Crystal  Space group  System  Functional  Remark  Result
Li2AgAsSeS3  Cm, #8  -1.2% isotropic strain within the (100) plane  DFT-PBEsol  -  total energy per atom referenced to zero strain 1.382 meV atom⁻¹; mean in-plane normal stress in the tension-positive convention -0.785 GPa
ZrTiS4  P2/m, #10  (100) plane strained biaxially by +3%, remaining dimensions unchanged  MACE-MPA-0+D3(BJ) (machine-learned potential)  -  total energy per atom referenced to zero strain 20.15 meV atom⁻¹; mean in-plane normal stress in the tension-positive convention 4.866 GPa
La2Co4InGa3  P-4m2, #115  +0.5% strain applied along the [001] axis  MACE-MPA-0 (machine-learned potential)  -  total energy per atom referenced to zero strain 0.089 meV atom⁻¹; σ (uniaxial, tension positive) 0.291 GPa
Mn3AsCl2Br  Pm  -0.5% biaxial strain in the (010) plane  SevenNet-0 (machine-learned potential)  -  total energy per atom referenced to zero strain 0.141 meV atom⁻¹; mean in-plane normal stress in the tension-positive convention -0.150 GPa
YLuCl2Br4  C2, #5  (001) plane strained biaxially by +1.5%, remaining dimensions unchanged  rev-vdW-DF2  -  total energy per atom referenced to zero strain 1.514 meV atom⁻¹; mean in-plane normal stress in the tension-positive convention 0.585 GPa
K2PbCl4  C2/m, #12  -0.8% isotropic strain within the (001) plane  DFT-PBEsol  -  total energy per atom referenced to zero strain 0.586 meV atom⁻¹; mean in-plane normal stress in the tension-positive convention -0.220 GPa
LaZnAl  P63mc  +3.38% shear strain between [11-20] and [1-100]  PET-OMat-S (machine-learned potential)  -  total energy per atom referenced to zero strain 3.022 meV atom⁻¹; stress in shear 1.191 GPa
BeCdHgSe3  P3m1, #156  +0.5% isotropic strain within the (0001) plane  PET-OMat-S (machine-learned potential)  -  total energy per atom referenced to zero strain 0.312 meV atom⁻¹; mean in-plane normal stress in the tension-positive convention 0.384 GPa
NiRh3Co4  P4mm, #99  -1.5% strain applied along the [110] axis  MACE-MPA-0 (machine-learned potential)  -  total energy per atom referenced to zero strain 1.697 meV atom⁻¹; σ (uniaxial, tension positive) -2.946 GPa
Ti5Al  Cmmm, #65  (001) plane strained biaxially by +1.6%, remaining dimensions unchanged  DFT (r2SCAN)  -  total energy per atom referenced to zero strain 5.393 meV atom⁻¹; mean in-plane normal stress in the tension-positive convention 3.850 GPa
Pb2STe  R3m, #160  (0001) plane strained biaxially by +1%, remaining dimensions unchanged  SevenNet-l3i5 (machine-learned potential)  -  total energy per atom referenced to zero strain 1.812 meV atom⁻¹; mean in-plane normal stress in the tension-positive convention 0.917 GPa
CrNi6Sn  P4/mmm, #123  +2% [001] uniaxial strain, lateral dimensions fixed  DFT-PBEsol  -  total energy per atom referenced to zero strain 3.884 meV atom⁻¹; σ (uniaxial, tension positive) 5.390 GPa
AgCu2BiF8  I-4, #82  -1.2% strain applied along the [110] axis  DFT (r2SCAN)  -  total energy per atom referenced to zero strain 0.699 meV atom⁻¹; σ (uniaxial, tension positive) -1.321 GPa
Fe3B  Pnma, #62  +1.5% strain applied along the [001] axis  hybrid DFT (HSE06)  doubtful  total energy per atom referenced to zero strain 1.507 meV atom⁻¹; σ (uniaxial, tension positive) 2.087 GPa
Zr5Te4  I4/m, #87  +3% strain applied along the [100] axis  CHGNet 0.3.0 (machine-learned potential)  -  total energy per atom referenced to zero strain 2.037 meV atom⁻¹; σ (uniaxial, tension positive) 0.831 GPa
WMoP2Sb2  Cm, #8  -2.4% isotropic strain within the (001) plane  MACE-MPA-0 (machine-learned potential)  -  total energy per atom referenced to zero strain 13.56 meV atom⁻¹; mean in-plane normal stress in the tension-positive convention -5.197 GPa
Au7Cu2In2  Immm, #71  +1.5% isotropic strain within the (001) plane  PET-OMAD-S (machine-learned potential)  -  total energy per atom referenced to zero strain 2.932 meV atom⁻¹; mean in-plane normal stress in the tension-positive convention 1.756 GPa
Li4HF3  Pm-3m, #221  +1.5% [111] uniaxial strain, lateral dimensions fixed  PET-MAD-S 1.6+D3(BJ) (machine-learned potential)  -  total energy per atom referenced to zero strain 0.823 meV atom⁻¹; σ (uniaxial, tension positive) 2.227 GPa
In3B2SbAs4  Imm2, #44  -3.6% strain applied along the [100] axis  DFT-PBEsol  doubtful  total energy per atom referenced to zero strain 7.573 meV atom⁻¹
CCl3F3Ge  C2/m, #12  +1% strain applied along the [100] axis  r2SCAN+D3(BJ)  -  total energy per atom referenced to zero strain 0.095 meV atom⁻¹; σ (uniaxial, tension positive) 0.115 GPa
In5SnSb2AsTe  P1, #1  (001) plane strained biaxially by +3%, remaining dimensions unchanged  PET-OMat-S+D3(BJ) (machine-learned potential)  -  total energy per atom referenced to zero strain 15.98 meV atom⁻¹; mean in-plane normal stress in the tension-positive convention 2.370 GPa
Al4GaNP4  Imm2  +1% uniaxial strain along [001]  GFN1-xTB (tight binding)  -  total energy per atom referenced to zero strain 0.413 meV atom⁻¹; σ (uniaxial, tension positive) 0.672 GPa
Ba2HgSbBi  Cmc21, #36  -1.5% isotropic strain within the (001) plane  SevenNet-l3i5 (machine-learned potential)  -  total energy per atom referenced to zero strain 2.038 meV atom⁻¹; mean in-plane normal stress in the tension-positive convention -0.539 GPa
Tl2GeSe3  P-1, #2  -1.5% isotropic strain within the (001) plane  DFT-PBEsol  -  total energy per atom referenced to zero strain 1.567 meV atom⁻¹; mean in-plane normal stress in the tension-positive convention -0.499 GPa